[r2SCAN+rVV10] InAlNbTe5 in P21, no spin: theoretical density = 5.50 g/cc, E_coh per atom = 3.68 eV atom⁻¹, electronic density of states at the Fermi level N(EF) = 0.279 per eV per atom